Q: What does MACE-MPA-0 (machine-learned potential) give for Sc3InO (Pmmm)?
A: The compression modulus is 84 GPa.

Task: estimate the PBEsol result for rhombohedral NbScP2 (R-3m, no. 166).
Answer: compression modulus 141 GPa

Task: estimate the SevenNet-0 (machine-learned potential) result for Pt2PdAl (P4/mbm) (remark: doubtful: it relaxed to a cell whose proportions differ from the given one's by over 8%).
Answer: compression modulus 185 GPa

Task: estimate the PBEsol result for hexagonal NbKTe2 (P-6m2, no. 187).
Answer: compression modulus 48 GPa